First-principles data

1. POF (P21, No. 4): G0W0+BSE binding energy E_bind of the lowest momentum-direct exciton 1.287 eV, first bright exciton energy EX 6.142 eV, n at 589 nm including e–h interaction 1.680
2. lutetium chromium aluminum oxide (Lu2CrAlO6) (P4/mmm, No. 123): HSE06+BSE (remark: not the ground state; doubtful) binding energy E_bind of the lowest momentum-direct exciton 2.295 eV
3. Li3SO4F (P-43m, No. 215): HSE06+BSE binding energy E_bind of the lowest momentum-direct exciton 2.149 eV, first bright exciton energy EX 7.589 eV, n at 589 nm including e–h interaction 1.593
4. BaAgPTe4 (I-4, No. 82): HSE06+BSE binding energy E_bind of the lowest momentum-direct exciton 0.261 eV
5. CSe2 (Pnma): HSE06+BSE binding energy E_bind of the lowest momentum-direct exciton 1.551 eV
6. C6H8Al2O4 (P-1): HSE06+BSE binding energy E_bind of the lowest momentum-direct exciton 1.372 eV, first bright exciton energy EX 2.953 eV, n at 589 nm including e–h interaction 1.891
7. BaCdH4F8 (F222, No. 22): HSE06+BSE binding energy E_bind of the lowest momentum-direct exciton 1.784 eV, first bright exciton energy EX 6.289 eV, n at 589 nm including e–h interaction 1.491
8. KHCl2 (R-3m, No. 166), in the KHBr2 lattice: HSE06+BSE binding energy E_bind of the lowest momentum-direct exciton 1.702 eV, first bright exciton energy EX 4.611 eV, n at 589 nm including e–h interaction 1.599
9. sodium yttrium oxide (NaYO2) (P63/mmc, No. 194), 10 GPa: HSE06+BSE binding energy E_bind of the lowest momentum-direct exciton 0.716 eV, n at 589 nm including e–h interaction 2.012
10. CClN (I4mm, No. 107): HSE06+BSE binding energy E_bind of the lowest momentum-direct exciton 3.838 eV, first bright exciton energy EX 4.281 eV, n at 589 nm including e–h interaction 1.637
11. calcium vanadium oxide (Ca3V2O8) (C2, No. 5): HSE06+BSE binding energy E_bind of the lowest momentum-direct exciton 1.721 eV, first bright exciton energy EX 3.865 eV, n at 589 nm including e–h interaction 2.058 [measured: Ca3V2O8 (R3c): refractive index = 1.89 (single crystal, about 2% Nd)]
12. strontium zirconium oxide (Sr2Zr3O8) (C2/m, No. 12), 12 GPa: HSE06+BSE binding energy E_bind of the lowest momentum-direct exciton 0.824 eV, first bright exciton energy EX 5.040 eV, n at 589 nm including e–h interaction 2.056